DFT results

Compound & Case & Theory & Result \\
\hline
pre-reaction complex of the gas-phase ligand exchange TaBr5 + AlCl3 → TaBr4Cl + AlBrCl2 & spin multiplicity 1 & ωB97X-D3(BJ) & separation of the aluminum and bromine atoms between which the reaction forms a bond 2.50 Å; MBO(Al–Br) for the bond formed during the reaction 0.55 \\
product complex of the vapor-phase ligand redistribution BBr$_3$ + Al(CH$_3$)$_3$ → BBr$_2$CH$_3$ + Al(CH$_3$)$_2$Br & spin-zero state & ωB97X-D3(BJ) & separation of the aluminum and bromine atoms between which the reaction forms a bond 2.45 Å; MBO(Al–Br) for the bond formed during the reaction 0.62 \\
the reactant complex of the gas-phase ligand exchange MoBr4 + AlH(CH3)2 → MoHBr3 + Al(CH3)2Br & triplet & ωB97X-D3(BJ) & separation of the aluminum and bromine atoms between which the reaction forms a bond 2.49 Å; MBO(Al–Br) for the bond formed during the reaction 0.44 \\
gaseous AlBr3(NH3) & - & PBE0-D3(BJ) & central-atom-to-ligand Al-Br distance 2.271 Å; central-atom-to-ligand Al-N distance 1.997 Å; intrinsic atomic orbital charge on the central Al 0.81 e; Bader partial charge on the Al centre 2.38 e \\
gaseous AlBr3(NCMe) & name: (acetonitrile)tribromoaluminium & ωB97X-D3(BJ) & Al(center)–Br(ligand) distance 2.261 Å; interatomic distance d(Al-N) 1.976 Å; Br–Al–Br angle 116 degrees; smallest bromine–aluminum–nitrogen angle 101 degrees; largest ∠Br–Al–N 102 degrees \\
initial complex of MoO$_2$Br$_2$ with Al(CH$_3$)$_2$Cl on the gas-phase ligand-exchange pathway to MoO$_2$BrCl + Al(CH$_3$)$_2$Br & spin-zero state & ωB97X-D3(BJ) & separation of the aluminum and bromine atoms between which the reaction forms a bond 4.33 Å; MBO(Al–Br) for the bond formed during the reaction 0.00 \\
gaseous Al(CH3CH(CH2)CH3)Br2 & - & PBE0-D3(BJ) & Al-Br coordination bond length, from central Al to ligand Br 2.248 Å; Al-C coordination bond length, from central Al to ligand C 1.941 Å; IAO charge on the central Al 0.91 e; Bader atomic charge at the Al centre 2.28 e \\
saddle point for the gas-phase TiBr$_4$ + Al(C$_2$H$_5$)$_3$ → Ti(C$_2$H$_5$)Br$_3$ + Al(C$_2$H$_5$)$_2$Br ligand-exchange reaction & singlet pathway, elementary step 1 of 2 & ωB97X-D3(BJ) & separation of the aluminum and bromine atoms between which the reaction forms a bond 2.65 Å; MBO(Al–Br) for the bond formed during the reaction 0.28 \\